Formula  Space group  Case  Theory  Remark  Result
hexagonal lanthana  P-3m1, No. 164  -0.75% uniaxial deformation along [1-100]  DFT (PBEsol)  -  E_strain 0.277 meV per atom; uniaxial tensile stress (negative in compression) -0.729 GPa
MgZnSi2O6  Cm, No. 8  (100) biaxial strain, ε = +1%  DFT (PBEsol)  -  E_strain 1.864 meV per atom; avg. in-plane stress (+ = tension) 3.058 GPa
ZrNbN2  P4/mmm, No. 123  -0.75% uniaxial deformation along [100]  PET-MAD-S 1.6 (machine-learned potential)  -  E_strain 0.363 meV per atom; uniaxial tensile stress (negative in compression) -1.477 GPa
ordered Hf0.5Zr0.5O2  Pmmn, No. 59  (001) biaxial strain, ε = +0.75%  PET-OMAD-S (machine-learned potential)  -  E_strain 2.107 meV per atom; avg. in-plane stress (+ = tension) 4.067 GPa
W2Ti2Si3Ge  Pmm2  +2% biaxial strain in the (010) plane, other dimensions held  PET-OMat-S (machine-learned potential)  -  E_strain 12.10 meV per atom; avg. in-plane stress (+ = tension) 6.008 GPa
NbTi3O8  P2/m  +1% biaxial strain in the (010) plane  r2SCAN meta-GGA  -  E_strain 2.235 meV per atom; avg. in-plane stress (+ = tension) 3.818 GPa
WMoS4  -  sheet, +2% biaxial strain in its plane  GFN1-xTB (tight binding)  -  E_strain 8.961 meV per atom; mean in-plane stress (σxx + σyy)/2 (negative in compression) 2.277 N/m
Cu3TaSe2S2  Cmm2, No. 35  ε_biax = +2% in the (001) plane, all other strains zero  DFT (PBEsol)  -  E_strain 5.070 meV per atom; avg. in-plane stress (+ = tension) 2.019 GPa
Ba3ZrTi2O9  Pmm2  +2.4% biaxial strain in the (001) plane  SevenNet-0 (machine-learned potential)  -  E_strain 13.32 meV per atom; avg. in-plane stress (+ = tension) 6.099 GPa
Pb2FeNbO6  P4/mmm  -0.8% biaxial strain in the (001) plane  DFT (PBEsol)  doubtful  E_strain 1.552 meV per atom; avg. in-plane stress (+ = tension) -2.348 GPa
Ca3Pb  Pm-3m, No. 221  (110) biaxial strain, ε = +1%  PET-OMat-S (machine-learned potential)  -  E_strain 1.194 meV per atom; avg. in-plane stress (+ = tension) 0.563 GPa
CaMg14Nb  P-6m2, No. 187  ε_biax = +1.6% in the (0001) plane, all other strains zero  PET-OMat-S (machine-learned potential)  -  E_strain 3.317 meV per atom; avg. in-plane stress (+ = tension) 1.380 GPa